At the PBEsol level, monoclinic MgZn2O3 (Cm, No. 8) shows an energy relative to the Cmc21 order with 56% unlike pairs of 1.435 meV/atom.